DFT results

Task: estimate the HSE06 result for interstitial H near the interface of amorphous Al2O3 on amorphous SiO2 (4.3 Å into the amorphous SiO2 from interface 2, bonded to 1 O at charge +1, bonded to 1 Si at charge -1) (remark: one site in one model; a metastable level; its rebonding leaves an atom further out short of a bond; the H stays a proton, with its electrons on the stack's own atoms; this method missed its lab check; includes rebonding).
Answer: vertical level above valence band of amorphous Al2O3 (charge -1 to 0) 0.81 eV, relaxation energy after the vertical transition (charge -1 to 0) 2.73 eV and mass-weighted displacement ΔQ between the charge states (0/-1) 9.2 amu^½ Å